Simulation summary

[rVV10] WMoS2Te2 (space group P-6m2): polycrystalline shear modulus in the Voigt-Reuss-Hill approximation = 29.90 GPa, polycrystalline Young's modulus (Hill) = 74.72 GPa, c11 = 153.7 GPa, c12 = 50.43 GPa, c13 = 13.66 GPa, c33 = 54.99 GPa
[SevenNet-0+D3(BJ) (machine-learned potential)] tin nitride (space group I-43d): polycrystalline shear modulus in the Voigt-Reuss-Hill approximation = 38.41 GPa, polycrystalline Young's modulus (Hill) = 98.91 GPa, c11 = 102.2 GPa, c12 = 65.31 GPa, c44 = 62.51 GPa; vs measured: Sn3N4 (γ, spinel, Fd-3m): shear modulus = 64 GPa (nanoindentation)
[MACE-MPA-0 (machine-learned potential)] CoFeNi2 (space group P4mm): polycrystalline shear modulus in the Voigt-Reuss-Hill approximation = 80.18 GPa, polycrystalline Young's modulus (Hill) = 209.7 GPa, c11 = 312.0 GPa, c12 = 69.71 GPa, c13 = 150.4 GPa, c33 = 277.1 GPa
[MACE-MPA-0 (machine-learned potential)] MoAg (space group P-6m2): polycrystalline shear modulus in the Voigt-Reuss-Hill approximation = 25.04 GPa, polycrystalline Young's modulus (Hill) = 71.21 GPa, c11 = 198.4 GPa, c12 = 185.0 GPa, c13 = 86.26 GPa, c33 = 260.5 GPa
[MACE-MPA-0 (machine-learned potential)] TaWRu (space group Amm2): polycrystalline shear modulus in the Voigt-Reuss-Hill approximation = 77.51 GPa, polycrystalline Young's modulus (Hill) = 211.9 GPa, ν_VRH = 0.367, polycrystalline longitudinal sound velocity = 4.785 km s⁻¹, vt (polycrystal) = 2.192 km s⁻¹, Debye temperature from elastic constants = 291.9 K
[DFT (PBE)] WO3 (space group P4/nmm): polycrystalline shear modulus in the Voigt-Reuss-Hill approximation = 90.88 GPa, polycrystalline Young's modulus (Hill) = 228.2 GPa, energy per atom referenced to the P6/mmm structure = -26.03 meV per atom, ν_VRH = 0.256, polycrystalline longitudinal sound velocity = 6.423 km s⁻¹
[MACE-MPA-0 (machine-learned potential)] ordered Cd0.4Mg0.6S0.6Se0.4 (space group R3m): polycrystalline shear modulus in the Voigt-Reuss-Hill approximation = 16.14 GPa, polycrystalline Young's modulus (Hill) = 43.58 GPa, c11 = 72.61 GPa, c12 = 42.30 GPa, c13 = 31.57 GPa, c33 = 80.30 GPa
[rigid-ion Morse (force field)] MgZnSiO4 (space group Imma): polycrystalline shear modulus in the Voigt-Reuss-Hill approximation = 73.52 GPa, polycrystalline Young's modulus (Hill) = 193.7 GPa